DFT results

| formula | symmetry | case | theory | remark | result |
|---|---|---|---|---|---|
| ordered In0.25Al0.75P | P-43m, cubic | point defect Ag_In, ordered alloy | r2SCAN | this charge state isn't settled | Bader charge of the Ag atom (defect charge +1) 0.21 e; Bader charge of the Ag atom (defect charge 0) 0.19 e |
| ordered In0.5Al0.5P | P-4m2, tetragonal | point defect Ag_In | r2SCAN | - | Bader charge of the Ag atom (defect charge 0) 0.20 e; Bader charge of the Ag atom (defect charge -2) 0.13 e |